When spinel MgGa2O4 (at 6 GPa) is calculated with GGA-PBEsol, the lowest zone-center optical phonon frequency (negative if imaginary) is 132.2 1/cm, the average ε∞ is 3.623, the zero-frequency electronic refractive index (directional average) is 1.903 and the ne − no is 0.000. When MgGa2O4 (spinel, Fd-3m) at ambient pressure is measured, the refractive index is 1.88 (single crystal, at 600 nm, ellipsometry).
We ran GGA-PBEsol on Ca2ZrSnO6 (Fm-3m) and found that its lowest zone-center optical phonon frequency (negative if imaginary) is -230.4 1/cm.
We ran SevenNet-0 (machine-learned potential) on K2TaNbS6 (P4/mmm) and found that its lowest zone-center optical phonon frequency (negative if imaginary) is -176.8 1/cm.
We ran GGA-PBEsol on KCuH3 (I4/mcm) (+2.4% [110] uniaxial strain) (remark: doubtful: the cells may differ in a second way, such as a distortion that only some of them made, so their differences needn't come from the stated change) and found that its lowest zone-center optical phonon frequency (negative if imaginary) is 70.84 1/cm.
When TiMoN2 (P-6m2) (at 6 GPa) is calculated with GGA-PBE, the lowest zone-center optical phonon frequency (negative if imaginary) is 241.7 1/cm.
When Ga6N5P (Cm) is calculated with GFN1-xTB (tight binding), the lowest zone-center optical phonon frequency (negative if imaginary) is 68.72 1/cm.
We ran CHGNet 0.3.0 (machine-learned potential) on Au2TiMoO6 (P4/mmm) and found that its lowest zone-center optical phonon frequency (negative if imaginary) is -353.5 1/cm.
We ran PBE+D3(BJ) on Ti2S3Se (P3m1) and found that its lowest zone-center optical phonon frequency (negative if imaginary) is 43.32 1/cm.
When layered LiNbO2 (+1% biaxial (0001) strain at constant perpendicular cell length) is calculated with MACE-MPA-0 (machine-learned potential), the lowest zone-center optical phonon frequency (negative if imaginary) is 61.34 1/cm.
When zinc-blende ZnS (+4.5% shear deformation between [110] and [001]) is calculated with GGA-PBE, the lowest zone-center optical phonon frequency (negative if imaginary) is 257.9 1/cm.
We ran PBE+D3(BJ) on HfZrS2Se2 (Pm) and found that its lowest zone-center optical phonon frequency (negative if imaginary) is 64.79 1/cm.
We ran PET-OMat-S (machine-learned potential) on ThSi (P63/mmc) (-1.5% uniaxial strain along [0001]) and found that its lowest zone-center optical phonon frequency (negative if imaginary) is 59.16 1/cm.
We ran BLYP on L12 Fe3Ge and found that its lowest zone-center optical phonon frequency (negative if imaginary) is 172.9 1/cm.
When WMo (Cmmm) ((001) plane strained biaxially by -3%) is calculated with PET-OMat-S (machine-learned potential), the lowest zone-center optical phonon frequency (negative if imaginary) is 138.3 1/cm.
We ran MACE-MPA-0 (machine-learned potential) on an isolated sheet of TaWS4 (uniaxial strain of +1.5% in the sheet plane, transverse to the shortest primitive vector, no Poisson relaxation) and found that its lowest zone-center optical phonon frequency (negative if imaginary) is 83.20 1/cm.
When Ge4S2SeTe (I-4m2) is calculated with MACE-MPA-0 (machine-learned potential), the lowest zone-center optical phonon frequency (negative if imaginary) is -112.5 1/cm.
When LaGe2NbO6 (Amm2) is calculated with SevenNet-0+D3(BJ) (machine-learned potential), the lowest zone-center optical phonon frequency (negative if imaginary) is 40.79 1/cm.
We ran SevenNet-0 (machine-learned potential) on Sr6CN2S (P4/mmm) and found that its lowest zone-center optical phonon frequency (negative if imaginary) is -145.7 1/cm.
We ran GGA-PBEsol on fluorite-type Al2Cu (at 10 GPa) and found that its lowest zone-center optical phonon frequency (negative if imaginary) is 306.9 1/cm.
When CoSe (P6_3/mmc) is calculated with LDA, the lowest zone-center optical phonon frequency (negative if imaginary) is 108.8 1/cm.
We ran SevenNet-0 (machine-learned potential) on Ce2S2Te (P-3m1) and found that its lowest zone-center optical phonon frequency (negative if imaginary) is 66.66 1/cm.
We ran PET-OMat-S+D3(BJ) (machine-learned potential) on wurtzite InN (P63mc) (-1.5% biaxial strain in the (0001) plane) and found that its lowest zone-center optical phonon frequency (negative if imaginary) is 78.68 1/cm.
We ran MACE-MPA-0 (machine-learned potential) on Li2TaNbO6 (R-3) ((0001) plane strained biaxially by +3%) and found that its lowest zone-center optical phonon frequency (negative if imaginary) is -135.0 1/cm.
We ran PET-OMat-S (machine-learned potential) on NaCrP2S7 (C2) and found that its lowest zone-center optical phonon frequency (negative if imaginary) is 39.22 1/cm.